First-principles data

At the GGA-PBE level, Mn2SbPb [P-6m2, #187] ((0001)-plane biaxial strain: +2%, cell clamped out of plane) shows a magnetization M of 1.66 μB/atom.